DFT results

As measured, Tl5Te2Cl (I4/mcm) has a formation enthalpy of -377.1 kJ/mol (298 K, EMF). At the r2SCAN+rVV10 level, Tl5Te2Cl (space group I4/mcm) shows a formation energy from the elements of -0.55 eV/atom.

At the r²SCAN level, the silver iron aluminum selenide Ag5Fe3Al2Se10 (space group Pm) shows a formation energy from the elements of -0.47 eV/atom.